First-principles data

With r2SCAN+rVV10, we obtain for Cs$_{2}$PdSb$_{2}$ (Cmcm) a hole effective mass along [001] of 0.89 m_e, a m$_{h}$* (∥ a) of 1.5 m_e and a hole effective mass along b of 5.9 m_e. Calculations on LiSrAlF6 (P-31c) with r2SCAN yield a hole effective mass in the ab plane of 28 m_e and a hole effective mass along [001] of 18 m_e. Calculations on C$_{20}$H$_{14}$CdN$_{16}$S$_{2}$ (P$\bar{1}$) with r2SCAN+rVV10 yield a m*$_{h}$ (15° off [011]) of 18 m_e and a m*$_{h}$ (9° off [01$\bar{1}$]) of 36 m_e. Calculations on Ca$_{3}$Ce$_{2}$ThN$_{6}$ (C2/m) with r2SCAN yield a hole effective mass along b of 2.1 m_e, a hole effective mass m$_{h}$* at 11° from the (001) normal of 3.4 m_e and a hole eff. mass (11° from a) of 8.6 m_e. With r2SCAN+rVV10, we obtain for LiBaBi (P63/mmc) a hole effective mass in the ab plane of 0.51 m_e and a hole effective mass along [001] of 0.22 m_e. With r2SCAN+rVV10, we obtain for YSCl (Pmmn) a hole effective mass along b of 0.25 m_e and a m$_{h}$* (∥ a) of 1.2 m_e. Calculations on In2HfTeO8 (Cmmm) with r2SCAN yield a m$_{h}$* (∥ a) of 0.57 m_e, a hole effective mass along [001] of 2.1 m_e and a hole effective mass along b of 5.1 m_e. Calculations on Ag$_{3}$SbF$_{12}$ (P$\bar{1}$) with r2SCAN yield a hole eff. mass (10° from a) of 1.9 m_e, an effective mass of holes at 20° to the b-axis of 6.2 m_e and a hole effective mass m$_{h}$* at 15° from the (001) normal of 7.7 m_e. Calculations on Ca4CdF10 (R-3m) with r2SCAN yield a hole effective mass in the ab plane of 5.9 m_e. With r2SCAN+U+rVV10, we obtain for KBa2MnCl8 (P-1) a m*$_{h}$ (16° off [1$\bar{1}$0]) of 2.0 m_e, a hole effective mass m$_{h}$* at 7° from the (001) normal of 4.3 m_e and a hole eff. mass (23° from a) of 6.1 m_e. Calculations on Hg$_{3}$Ta$_{2}$(SO$_{4}$)F$_{10}$ (Fdd2) with r2SCAN+rVV10 yield a hole effective mass along b of 1.5 m_e, a m$_{h}$* (∥ a) of 2.0 m_e and a hole effective mass along [001] of 8.3 m_e. Calculations on Sr$_{7}$CaMn$_{3}$Ti$_{5}$O$_{24}$ (Cm) with r2SCAN+U yield a hole effective mass along b of 1.2 m_e, a m$_{h}$* (∥ a) of 1.2 m_e and a hole effective mass along [001] of 20 m_e. Calculations on TmAl$_{3}$C$_{3}$ (P6$_{3}$/mmc) with r2SCAN yield a hole effective mass in the ab plane of 1.1 m_e and a hole effective mass along [001] of 0.16 m_e. With r2SCAN, we obtain for La$_{2}$Al$_{4}$O$_{9}$ (Pbam) a m$_{h}$* (∥ a) of 3.3 m_e, a hole effective mass along b of 9.6 m_e and a hole effective mass along [001] of 10 m_e. Calculations on Sb$_{2}$AsSe$_{2}$ (C2/m) with r2SCAN+rVV10 yield a hole effective mass m$_{h}$* at 33° from the (001) normal of 0.23 m_e, a hole eff. mass (33° from a) of 0.44 m_e and a hole effective mass along b of 0.68 m_e. With r2SCAN, we obtain for AuInS (P21/c) a m$_{h}$ at 11° to the (100) plane normal of 0.21 m_e, a hole effective mass along b of 0.50 m_e and a m$_{h}$ at 11° to [001] of 2.4 m_e.